Computed values

clean surface of Al2O3 in the amorphous phase, surface Al atom (bonded to 5 O; 2.5 Å below the adsorbate-free surface's top heavy atom) beside reacted ZnEt2 (split into C2H5Zn (on O) and C2H5 (on Al)), 0.90 nm⁻² coverage by HSE06 ΔSCF on r2SCAN+rVV10 geometries (remark: its lab check passed, but had no case like this; one small patch, and a learned potential made the glass; other products may be lower) -> Al 2p3/2 relative binding energy (substrate line set to zero) 0.52 eV
AlN(10-10) (clean surface), surface Al atom (bonded to 3 N, and to I of the adsorbate; 0.1 Å below the adsorbate-free surface's top heavy atom) beside reacted SiH2I2 (split into H2ISi (on Al and N) and I (on Al)), 1.08 nm⁻² coverage by PBEsol ΔSCF on r2SCAN+rVV10 geometries (remark: its lab check passed, but had no case like this; other products may be lower) -> Al 2p3/2 relative binding energy (substrate line set to zero) 0.26 eV